Simulation summary

crystal; case; method; remark; result
alpha-BeO; Ga substituting for Be, charge state +1, free-carrier scattering neglected, defect concentration 1 × 10²⁰ cm⁻³, T = 300 K, RTA; HSE06 (partly with r2SCAN force constants) + T-matrix and Boltzmann transport; "the same calculation in r2SCAN missed its lab check on dopants that give free carriers; the defect's scattering is probably a little low"; "phonon frequency (below which 50% of the heat is carried) 11 THz; phonon mean free path (below which 50% of the heat is carried) 45 nm"
gaseous SeH(SiMe3); name: hydrido(trimethylsilyl)selenium; r2SCAN-D4//ωB97X-D3(BJ); not checked against measurements; "vertical ionization energy 8.63 eV; adiabatic ionization energy 8.43 eV"